formula & system & method & net spin moment [μ_B/atom] \\
\hline
CdI2-type ferrous bromide & two-dimensional crystal, 2L & LDA & 1.33 \\